Simulation summary

We ran DFT-r2SCAN on AuSbAs (P3m1) (remark: without LO-TO splitting) and found that its top zone-centre optical mode is 131 cm-1.
When alpha-VIr (Cmmm) is calculated with DFT-HSE06 (remark: without LO-TO splitting), the top zone-centre optical mode is 393 cm-1.